DFT results

AuSbSe2 (space group P3m1, No. 156), with the lattice vectors of AuSbS2 by PBEsol → mean nearest-neighbour (NN) spacing 2.695 Å, ⟨d⟩ from the Se site to its 4 NNs 2.713 Å